With r²SCAN, we obtain for the (11$\bar{2}$0) surface of beryllium (P6$_{3}$/mmc) (15.8 Å slab with stepped termination, surface cell a = 3.57 Å, b = 7.84 Å, outermost Be site) a nearest-neighbor Be-Be distance of 2.132 angstrom.